Computed values

- Ca₂RhPdSn₄ [Amm2, no. 38]: BEEF-vdW electronic DOS in a window of about ±0.4 eV centered on the Fermi energy 0.383 states/eV per atom
- WMoSSe3 [Pm], sheet, 1 layer: r²SCAN+D3(BJ) (remark: doubtful) electron affinity 4.10 eV